First-principles data

| formula | space group | case | functional | DOS near EF (about ±0.4 eV) [states/eV per atom] |
|---|---|---|---|---|
| Pt2Se3Te | P2/m | - | optB88-vdW | 0.306 |
| intermetallic La8IrPt5 | I-4 | neutral point defect Pt_La (next to 3 Pt), 28-atom host supercell | r²SCAN | 0.722 |